Computed values

zircon-type HfO4Si, F-P pair (F_O–P_Si), charge +1, spin 1/2, about Cs symmetry, nucleus: O with 1 Si at 1.64 Å and 2 Hf at 2.13 to 2.28 Å, 2.78 Å from the atom with the most spin, mean of 2 alike
functional: PBEsol on HSE06 geometries
remark: this charge is never the stable one
isotropic hyperfine interaction with the oxygen-17 nucleus: -20.1 MHz
¹⁷O anisotropic hfi parameter (A∥ − a)/2: -8.32 MHz
¹⁷O nuclear quadrupole coupling e²Qq/h: -2.41 MHz
atomic spin population (Voronoi partitioning): 0.058 electrons

monoclinic O2Zr, Al-Y pair (Al_Zr–Y_Zr), charge -1, spin 1/2, about C1 symmetry, nucleus: O with 1 Al at 1.89 Å, 1 Zr at 2.17 Å and 1 Y at 2.57 Å, with the most spin
functional: HSE06
remark: this charge is never the stable one
isotropic hyperfine interaction with the oxygen-17 nucleus: -57.0 MHz
¹⁷O anisotropic hfi parameter (A∥ − a)/2: -89.2 MHz
¹⁷O nuclear quadrupole coupling e²Qq/h: -9.61 MHz
quadrupolar asymmetry parameter ηQ: 0.62
atomic spin population (Voronoi partitioning): 0.570 electrons
l = 0 projected spin population in the atom's PAW sphere: 0.011 electrons

sapphire (Al2O3), C-Ga pair (C_Al–Ga_Al), charge +3, spin 1, about C1 symmetry, nucleus: O with 4 Al at 1.89 to 2.05 Å, 4.49 Å from the atom with the most spin
functional: DD-PBE0 on HSE06 geometries
isotropic hyperfine interaction with the oxygen-17 nucleus: -18.4 MHz
¹⁷O anisotropic hfi parameter (A∥ − a)/2: -17.4 MHz
¹⁷O nuclear quadrupole coupling e²Qq/h: -1.66 MHz
atomic spin population (Voronoi partitioning): 0.200 electrons

monoclinic HfO2, Sn-Y pair (Sn_Hf–Y_Hf), charge +1, spin 1, about C1 symmetry, nucleus: O with 2 Hf at 2.11 to 2.20 Å and 1 Y at 2.25 Å, with the most spin
functional: HSE06
isotropic hyperfine interaction with the oxygen-17 nucleus: -21.5 MHz
¹⁷O anisotropic hfi parameter (A∥ − a)/2: -58.9 MHz
¹⁷O nuclear quadrupole coupling e²Qq/h: -14.1 MHz
quadrupolar asymmetry parameter ηQ: 0.09
atomic spin population (Voronoi partitioning): 0.789 electrons
l = 0 projected spin population in the atom's PAW sphere: 0.011 electrons

alpha-quartz O2Si, S-Zr pair (S_O–Zr_Si), charge +3, spin 1/2, about C1 symmetry, nucleus: O with 1 S at 1.58 Å and 1 Si at 1.74 Å, 1.58 Å from the atom with the most spin
functional: PBEsol on HSE06 geometries
isotropic hyperfine interaction with the oxygen-17 nucleus: -9.63 MHz
¹⁷O anisotropic hfi parameter (A∥ − a)/2: -31.0 MHz
¹⁷O nuclear quadrupole coupling e²Qq/h: -9.03 MHz
atomic spin population (Voronoi partitioning): 0.179 electrons

bixbyite O3Y2, Cu-for-Y substitution, charge +2, spin 1, on the Y site with 6 O at a mean 2.28 Å, about C1 symmetry, nucleus: O with 4 Y at 2.18 to 2.39 Å, 2.76 Å from the atom with the most spin
functional: r²SCAN on HSE06 geometries
remark: a lower, rearranged state exists; in a test radical the isotropic part was over 25% off the all-electron value
isotropic hyperfine interaction with the oxygen-17 nucleus: -11.4 MHz
¹⁷O anisotropic hfi parameter (A∥ − a)/2: -8.92 MHz

HfO4Zr in Pc, Ta-H pair (Ta_Hf–H_i), polar orthorhombic phase, Hf and Zr in alternate (001) planes, charge +1, spin 1/2, about C1 symmetry, nucleus: O with 1 Ta at 2.05 Å, 1 Zr at 2.15 Å, 1 Hf at 2.17 Å and 1 H at 2.18 Å, 2.05 Å from the atom with the most spin
functional: PBEsol on HSE06 geometries
remark: this charge is never the stable one
isotropic hyperfine interaction with the oxygen-17 nucleus: 3.89 MHz
¹⁷O anisotropic hfi parameter (A∥ − a)/2: -3.04 MHz
¹⁷O nuclear quadrupole coupling e²Qq/h: 2.16 MHz
atomic spin population (Voronoi partitioning): 0.035 electrons

rutile GeO2, Rh-for-Ge substitution, charge +1, spin 1, about D2h symmetry, nucleus: O with 2 Ge at 1.89 to 1.95 Å and 1 Rh at 1.91 Å, 1.91 Å from the atom with the most spin, mean of 4 alike
functional: HSE06
isotropic hyperfine interaction with the oxygen-17 nucleus: -8.11 MHz
¹⁷O anisotropic hfi parameter (A∥ − a)/2: -14.0 MHz
¹⁷O nuclear quadrupole coupling e²Qq/h: 5.38 MHz
quadrupolar asymmetry parameter ηQ: 0.41
atomic spin population (Voronoi partitioning): 0.153 electrons
l = 0 projected spin population in the atom's PAW sphere: 0.003 electrons

MgO, Na-Na pair (Na_Mg–Na_Mg), charge 0, spin 1, about D2h symmetry, nucleus: O with 6 Mg at 2.11 to 2.20 Å, 2.65 Å from the atom with the most spin, mean of 2 alike
functional: HSE06
remark: HSE06, which gave the structure, may spread the hole too far
isotropic hyperfine interaction with the oxygen-17 nucleus: -11.8 MHz
¹⁷O anisotropic hfi parameter (A∥ − a)/2: -17.9 MHz
¹⁷O nuclear quadrupole coupling e²Qq/h: -4.29 MHz
quadrupolar asymmetry parameter ηQ: 0.11
atomic spin population (Voronoi partitioning): 0.218 electrons
l = 0 projected spin population in the atom's PAW sphere: 0.005 electrons

wurtzite ZnO in P63mc, Ag on Zn's site next to Mg on Zn's site, charge +1, spin 1, about C1 symmetry, nucleus: O with 1 Mg at 1.93 Å, 2 Zn at 1.98 to 2.00 Å and 1 Ag at 2.09 Å, 2.09 Å from the atom with the most spin
functional: HSE06
isotropic hyperfine interaction with the oxygen-17 nucleus: -9.61 MHz
¹⁷O anisotropic hfi parameter (A∥ − a)/2: -11.8 MHz
atomic spin population (Voronoi partitioning): 0.174 electrons
l = 0 projected spin population in the atom's PAW sphere: 0.004 electrons
PAW-sphere p spin population of the atom: 0.153 electrons

GaInO4Zn in P2/m, Li-Sn pair (Li_Zn–Sn_Ga), Ga and Zn ordered in rows, charge +1, spin 1/2, about C1 symmetry, nucleus: O with 2 Ga at 1.97 to 1.98 Å and 1 Li at 2.14 Å, with the most spin
functional: DD-PBE0 on HSE06 geometries
isotropic hyperfine interaction with the oxygen-17 nucleus: -52.0 MHz
¹⁷O anisotropic hfi parameter (A∥ − a)/2: -125 MHz
¹⁷O nuclear quadrupole coupling e²Qq/h: -12.6 MHz
atomic spin population (Voronoi partitioning): 0.816 electrons

ZrSiO4 in I41/amd, N on O's site next to a vacancy of O, charge 0, spin 1/2, about Cs symmetry, nucleus: O with 1 Si at 1.63 Å and 2 Zr at 2.13 to 2.26 Å, 1.63 Å from the atom with the most spin, mean of 2 alike
functional: DD-PBE0 on HSE06 geometries
remark: this charge is never the stable one
isotropic hyperfine interaction with the oxygen-17 nucleus: -24.1 MHz
¹⁷O anisotropic hfi parameter (A∥ − a)/2: -6.70 MHz
¹⁷O nuclear quadrupole coupling e²Qq/h: -2.86 MHz
atomic spin population (Voronoi partitioning): 0.042 electrons

antiferrodistortive O3SrTi, Mo-for-Ti substitution, charge -1, spin 3/2, about C4h symmetry, nucleus: O with 1 Ti at 1.88 Å, 1 Mo at 2.02 Å and 4 Sr at 2.78 to 2.80 Å, 2.02 Å from the atom with the most spin, mean of 6 alike
functional: DD-PBE0 on HSE06 geometries
remark: some of the distortion may be the host's own
isotropic hyperfine interaction with the oxygen-17 nucleus: 2.88 MHz
¹⁷O anisotropic hfi parameter (A∥ − a)/2: 0.47 MHz
¹⁷O nuclear quadrupole coupling e²Qq/h: -1.09 MHz
atomic spin population (Voronoi partitioning): 0.055 electrons

bixbyite In2O3 in Ia-3, Sn-O pair (Sn_In–O_i), charge 0, spin 1/2, on the In site with 6 O at a mean 2.19 Å, about C1 symmetry, nucleus: O with 1 Sn at 2.08 Å, 2 In at 2.09 to 2.16 Å and 1 O at 2.14 Å, 2.14 Å from the atom with the most spin
functional: PBEsol on HSE06 geometries
remark: this charge is never the stable one
isotropic hyperfine interaction with the oxygen-17 nucleus: -54.0 MHz
¹⁷O anisotropic hfi parameter (A∥ − a)/2: -58.8 MHz
¹⁷O nuclear quadrupole coupling e²Qq/h: -3.74 MHz
atomic spin population (Voronoi partitioning): 0.370 electrons

sinoite (N2OSi2), Co-for-Si substitution, charge -2, spin 3/2, about C1 symmetry, nucleus: O with 1 Si at 1.56 Å and 1 Co at 1.87 Å, 1.87 Å from the atom with the most spin
functional: r²SCAN on HSE06 geometries
remark: in a test radical the isotropic part was over 25% off the all-electron value
isotropic hyperfine interaction with the oxygen-17 nucleus: -17.0 MHz
¹⁷O anisotropic hfi parameter (A∥ − a)/2: -2.42 MHz

rutile O2Ti, Ir-for-Ti substitution, charge 0, spin 1/2, about C2h symmetry, nucleus: O with 3 Ti at 1.95 to 1.98 Å, 4.08 Å from the atom with the most spin, mean of 4 alike
functional: DD-PBE0 on HSE06 geometries
isotropic hyperfine interaction with the oxygen-17 nucleus: -0.39 MHz
¹⁷O anisotropic hfi parameter (A∥ − a)/2: -0.48 MHz
¹⁷O nuclear quadrupole coupling e²Qq/h: 1.45 MHz
atomic spin population (Voronoi partitioning): 0.002 electrons

tetragonal rutile O2Sn, N-N pair (N_O–N_O), charge 0, spin 1, about C2h symmetry, nucleus: O with 3 Sn at 2.04 to 2.08 Å, 2.66 Å from the atom with the most spin, mean of 2 alike
functional: r²SCAN on HSE06 geometries
remark: in a test radical the isotropic part was over 25% off the all-electron value
isotropic hyperfine interaction with the oxygen-17 nucleus: 2.90 MHz
¹⁷O anisotropic hfi parameter (A∥ − a)/2: -0.76 MHz